Computed values

Compound; Case; Method; Remark; Segregation energy from a substitutional site in bulk WSi2 (negative if bound) [eV]
Al in place of W at the WSi2(110) (tetragonal) / TiN(111) (Ti-terminated) coincidence interface; solute at the most compressed of the W sites, 0.71 nm² of interface per solute, matching 4:9 surface unit cells, rotated 0.2°, TiN at 1.2% and 0.4% strain; r2SCAN; "not checked against measurements; an idealized interface, with no sites tried inside the TiN"; -0.29
Mg substituting for W at the (114)[1-10] symmetric tilt grain boundary in C11b WSi2; substituting for W 1.1 Å from the boundary plane, one solute atom per 0.82 nm²; r2SCAN; not checked against measurements; -1.29
Si substituting for W at the coincidence interface of tetragonal WSi2(110) with Ta-terminated WC-type TaN(0001); substituting on the most compressed W site, one antisite atom per 0.71 nm², matched at 4:9 surface cells, rotated by 0.2°, TaN strained by 3.1% and 2.3%; r2SCAN; "not checked against measurements; an idealized interface, with no sites tried inside the TaN"; -0.67